Simulation summary

When the (Mg(Hf)–V(O)) defect complex in ordered Hf0.5Zr0.5O2 in No. 7 (2Hf+2Zr-coordinated O site (mean 2.19 Å), net spin polarization 1 μB in the -1 charge state and 0 μB in the -2 charge state, -1 state taken in its metastable configuration) is calculated with DD-r²SCAN + one-dimensional multiphonon theory with HSE06 coupling (remark: depends on where the coupling is taken; such values missed their lab check badly, and real capture can be far faster), the electron capture cross section by direct multiphonon emission at room temperature for the defect in charge state -1 is 3e-18 cm².

When Bi on Hf's site in HfSiO4 in I41/amd (net spin 0 μB at charge +1 and 1 μB at charge 0) is calculated with r²SCAN + one-dimensional multiphonon theory with HSE06 coupling (remark: other routes probably dominate; depends on where the coupling is taken; such values missed their lab check badly, and real capture can be far faster), the hole capture cross section by direct multiphonon emission at room temperature for the defect in charge state 0 is 2.7e-18 cm².

We ran DD-r²SCAN + one-dimensional multiphonon theory with HSE06 coupling on a vacancy of Ge in rutile GeO2 in P42/mnm (net spin 1 μB at charge -3 and 0 μB at charge -4) (remark: the carrier changes its orbital on the way; from an extrapolated curve; other routes probably dominate; such values missed their lab check badly, and real capture can be far faster) and found that its hole capture cross section by direct multiphonon emission at room temperature for the defect in charge state -4 is 7.1e-16 cm².

We ran HISS + one-dimensional multiphonon theory with HSE06 coupling on the (As(N)–F(N)) defect complex in GaN (total magnetic moment 0 μB for q = +2 and 1 μB for q = +1, metastable configuration at q = +2) (remark: one charge is never the lowest (negative U); one vibration describes it poorly; from an extrapolated curve; near or past the s-wave limit, so it only shows fast capture; such values missed their lab check badly, and real capture can be far faster) and found that its electron capture cross section by direct multiphonon emission at room temperature for the defect in charge state +2 is 2e-12 cm².

We ran r²SCAN + one-dimensional multiphonon theory with HSE06 coupling on Sn(Al) in α-Al2O3 (total spin moment of 1 μB in the 0 charge state and 0 μB in the -1 charge state) (remark: one charge is never the lowest (negative U); such values missed their lab check badly, and real capture can be far faster) and found that its electron capture cross section by direct multiphonon emission at room temperature for the defect in charge state 0 is 1e-14 cm².

When lanthanum-site vanadium in A-type La2O3 (total spin moment of 1 μB in the +3 charge state and 0 μB in the +2 charge state) is calculated with HISS + one-dimensional multiphonon theory with HSE06 coupling (remark: the host also self-traps holes; such values missed their lab check badly, and real capture can be far faster), the hole capture cross section by direct multiphonon emission at room temperature for the defect in charge state +2 is 2.1e-18 cm².

When Sb on Y's site in cubic Y2O3 in Ia-3 (on the Y site with 6 O neighbours at a mean 2.28 Å, net spin 0 μB at charge +2 and 1 μB at charge +1) is calculated with HSE06 + one-dimensional multiphonon theory (remark: one charge is never the lowest (negative U); from an extrapolated curve; near or past the s-wave limit, so it only shows fast capture; such values missed their lab check badly, and real capture can be far faster), the electron capture cross section by direct multiphonon emission at room temperature for the defect in charge state +2 is 1.6e-13 cm², the electron capture cross section by direct multiphonon emission at 150 K for the defect in charge state +2 is 2.2e-13 cm², the electron capture cross section by direct multiphonon emission at 450 K for the defect in charge state +2 is 1.8e-13 cm², the electron capture coefficient Cn at room temperature by direct multiphonon capture, initial charge state +2 is 2.6e-06 cm³/s and the thermal activation energy of σn near 300 K, electron capture at q = +2 is 0.00 eV.

We ran r²SCAN + one-dimensional multiphonon theory with HSE06 coupling on the (C(Ge)–C(Ge)) defect complex in Ge (total magnetic moment 0 μB for q = -2 and 1 μB for q = -3, metastable configuration at q = -2) (remark: a lower electronic state was found; the pair isn't bound at some charges; such values missed their lab check badly, and real capture can be far faster) and found that its electron capture cross section by direct multiphonon emission at room temperature for the defect in charge state -2 is 2e-17 cm².

We ran r²SCAN + one-dimensional multiphonon theory with HSE06 coupling on silicon-site vanadium adjacent to a silicon vacancy in 4H-SiC (Si(h) and Si(k) sites, total magnetization 2 μ_B (q = -1) and 1 μ_B (q = -2)) (remark: the spin is unsure; from an extrapolated curve; such values missed their lab check badly, and real capture can be far faster) and found that its electron capture cross section by direct multiphonon emission at room temperature for the defect in charge state -1 is 1.1e-18 cm².

When the (Hf(In)–W(In)) defect complex in InGaZnO4 in No. 10 (ordered cation sublattice, on the In site of 6 O neighbours (2.19 Å mean bond length) and the In site of 6 O neighbours (2.19 Å mean bond length), net spin 1 μB at +3, 2 μB at +2, in a metastable state at +3) is calculated with DD-r²SCAN + one-dimensional multiphonon theory with HSE06 coupling (remark: the pair isn't bound at some charges; from an extrapolated curve; other routes probably dominate; such values missed their lab check badly, and real capture can be far faster), the electron capture cross section by direct multiphonon emission at room temperature for the defect in charge state +3 is 8e-16 cm².

We ran r²SCAN + one-dimensional multiphonon theory with HSE06 coupling on Cr(Al) in AlAs (total spin moment of 3 μB in the 0 charge state and 4 μB in the -1 charge state) (remark: from an extrapolated curve; other routes probably dominate; such values missed their lab check badly, and real capture can be far faster) and found that its electron capture cross section by direct multiphonon emission at room temperature for the defect in charge state 0 is 3.4e-21 cm².

When Cu on Zn's site in zinc-blende ZnSe in F-43m (net spin 1 μB at charge 0 and 0 μB at charge -1) is calculated with HISS + one-dimensional multiphonon theory with HSE06 coupling (remark: from an extrapolated curve; other routes probably dominate; such values missed their lab check badly, and real capture can be far faster), the hole capture cross section by direct multiphonon emission at room temperature for the defect in charge state -1 is 1.5e-17 cm².

We ran HSE06 + one-dimensional multiphonon theory on Pt(Ti) in antiferrodistortive SrTiO3 (total spin moment of 0 μB in the 0 charge state and 1 μB in the -1 charge state) (remark: depends on the cell's size; may include a distortion of the host itself; other routes probably dominate; such values missed their lab check badly, and real capture can be far faster) and found that its hole capture cross section by direct multiphonon emission at room temperature for the defect in charge state -1 is 3.8e-22 cm², its hole capture cross section by direct multiphonon emission at 150 K for the defect in charge state -1 is 3.2e-23 cm², its hole capture cross section by direct multiphonon emission at 450 K for the defect in charge state -1 is 4.2e-21 cm², its nonradiative hole capture coefficient at room temperature, direct multiphonon emission, for a centre initially in charge state -1 is 2.5e-15 cm³/s and its apparent activation energy Eσ for hole capture at charge -1, from the cross-section near 300 K is 0.14 eV.

We ran r²SCAN + one-dimensional multiphonon theory with HSE06 coupling on Tc(Zr) in monoclinic ZrO2 (total spin moment of 2 μB in the +1 charge state and 3 μB in the 0 charge state) (remark: the host also self-traps holes; from an extrapolated curve; depends on where the coupling is taken; such values missed their lab check badly, and real capture can be far faster) and found that its hole capture cross section by direct multiphonon emission at room temperature for the defect in charge state 0 is 9.1e-16 cm².

When interstitial O in wurtzite AlN in P63mc (net spin 0 μB at charge 0 and 1 μB at charge -1) is calculated with HSE06 + one-dimensional multiphonon theory (remark: one charge is never the lowest (negative U); the carrier changes its orbital on the way; one vibration describes it poorly; other routes probably dominate; such values missed their lab check badly, and real capture can be far faster), the hole capture cross section by direct multiphonon emission at room temperature for the defect in charge state -1 is 2e-18 cm², the hole capture cross section by direct multiphonon emission at 150 K for the defect in charge state -1 is 2.1e-18 cm², the hole capture cross section by direct multiphonon emission at 450 K for the defect in charge state -1 is 3.3e-18 cm², the nonradiative hole capture coefficient at room temperature, direct multiphonon emission, for a centre initially in charge state -1 is 1.9e-11 cm³/s and the apparent activation energy Eσ for hole capture at charge -1, from the cross-section near 300 K is 0.02 eV.

We ran HSE06 + one-dimensional multiphonon theory on Se(O) in β-Ga2O3 in No. 12 (O site with 3 Ga ligands, mean bond length 1.91 Å, net spin moment 0 μB when the charge is +2 and 1 μB when it is +1) (remark: a lower electronic state was found; one charge is never the lowest (negative U); one vibration describes it poorly; from an extrapolated curve; other routes probably dominate; such values missed their lab check badly, and real capture can be far faster) and found that its electron capture cross section by direct multiphonon emission at room temperature for the defect in charge state +2 is 5.1e-15 cm², its electron capture cross section by direct multiphonon emission at 150 K for the defect in charge state +2 is 1.1e-14 cm², its electron capture cross section by direct multiphonon emission at 450 K for the defect in charge state +2 is 3e-15 cm², its electron capture coefficient Cn at room temperature by direct multiphonon capture, initial charge state +2 is 1.2e-07 cm³/s and its thermal activation energy of σn near 300 K, electron capture at q = +2 is -0.03 eV.

When Pd on Sn's site in rutile SnO2 in P42/mnm (net spin 1 μB at charge +1 and 0 μB at charge 0) is calculated with HSE06 + one-dimensional multiphonon theory (remark: other routes probably dominate; depends on where the coupling is taken; such values missed their lab check badly, and real capture can be far faster), the electron capture cross section by direct multiphonon emission at room temperature for the defect in charge state +1 is 5.4e-23 cm², the electron capture cross section by direct multiphonon emission at 150 K for the defect in charge state +1 is 4.2e-24 cm², the electron capture cross section by direct multiphonon emission at 450 K for the defect in charge state +1 is 6.3e-22 cm², the electron capture coefficient Cn at room temperature by direct multiphonon capture, initial charge state +1 is 1.3e-15 cm³/s, the thermal activation energy of σn near 300 K, electron capture at q = +1 is 0.14 eV and the hole capture cross section by direct multiphonon emission at room temperature for the defect in charge state 0 is 1e-18 cm².

When the (S(C)–V(C)) defect complex in diamond (C) (total spin moment of 1 μB in the -1 charge state and 0 μB in the -2 charge state) is calculated with DD-r²SCAN + one-dimensional multiphonon theory with HSE06 coupling (remark: other routes probably dominate; such values missed their lab check badly, and real capture can be far faster), the electron capture cross section by direct multiphonon emission at room temperature for the defect in charge state -1 is 2.6e-21 cm².

We ran r²SCAN + one-dimensional multiphonon theory with HSE06 coupling on Co(Ti) in anatase TiO2 (total magnetic moment 1 μB for q = 0 and 2 μB for q = -1, metastable configuration at q = -1) (remark: the same atoms are lower as another defect; a lower electronic state was found; other routes probably dominate; depends on where the coupling is taken; such values missed their lab check badly, and real capture can be far faster) and found that its electron capture cross section by direct multiphonon emission at room temperature for the defect in charge state 0 is 7.8e-18 cm².

We ran r²SCAN + one-dimensional multiphonon theory with HSE06 coupling on C on O's site next to La on Hf's site in monoclinic HfO2 in P21/c (on the O site with 3 Hf neighbours at a mean 2.08 Å, net spin 1 μB at charge +2 and 2 μB at charge +1, in a metastable form at charge +2) (remark: it has rearranged away from the named sites; one charge is never the lowest (negative U); the host also self-traps holes; from an extrapolated curve; other routes probably dominate; such values missed their lab check badly, and real capture can be far faster) and found that its hole capture cross section by direct multiphonon emission at room temperature for the defect in charge state +1 is 2e-20 cm².

We ran HISS + one-dimensional multiphonon theory with HSE06 coupling on the (Sb(Si)–Si(i)) defect complex in Si (total spin moment of 1 μB in the 0 charge state and 0 μB in the -1 charge state) (remark: it has rearranged away from the named sites; other routes probably dominate; such values missed their lab check badly, and real capture can be far faster) and found that its electron capture cross section by direct multiphonon emission at room temperature for the defect in charge state 0 is 7.8e-22 cm².

When V(O) in α-BeO (total spin moment of 1 μB in the -1 charge state and 0 μB in the -2 charge state) is calculated with r²SCAN + one-dimensional multiphonon theory with HSE06 coupling (remark: one charge is never the lowest (negative U); such values missed their lab check badly, and real capture can be far faster), the electron capture cross section by direct multiphonon emission at room temperature for the defect in charge state -1 is 1.8e-22 cm².

When Bi(In) in InP (total spin moment of 1 μB in the +1 charge state and 0 μB in the 0 charge state) is calculated with HSE06 + one-dimensional multiphonon theory (remark: other routes probably dominate; such values missed their lab check badly, and real capture can be far faster), the electron capture cross section by direct multiphonon emission at room temperature for the defect in charge state +1 is 6e-17 cm², the electron capture cross section by direct multiphonon emission at 150 K for the defect in charge state +1 is 5.3e-18 cm², the electron capture cross section by direct multiphonon emission at 450 K for the defect in charge state +1 is 3e-16 cm², the electron capture coefficient Cn at room temperature by direct multiphonon capture, initial charge state +1 is 2.5e-09 cm³/s and the thermal activation energy of σn near 300 K, electron capture at q = +1 is 0.11 eV.

We ran HSE06 + one-dimensional multiphonon theory on V(Cu) in cuprite (Cu2O) (total magnetic moment 1 μB for q = 0 and 0 μB for q = -1, metastable configuration at q = 0) (remark: from an extrapolated curve; other routes probably dominate; such values missed their lab check badly, and real capture can be far faster) and found that its hole capture cross section by direct multiphonon emission at room temperature for the defect in charge state -1 is 2e-15 cm², its hole capture cross section by direct multiphonon emission at 150 K for the defect in charge state -1 is 1.6e-15 cm², its hole capture cross section by direct multiphonon emission at 450 K for the defect in charge state -1 is 2.9e-15 cm², its nonradiative hole capture coefficient at room temperature, direct multiphonon emission, for a centre initially in charge state -1 is 1.7e-08 cm³/s and its apparent activation energy Eσ for hole capture at charge -1, from the cross-section near 300 K is 0.02 eV.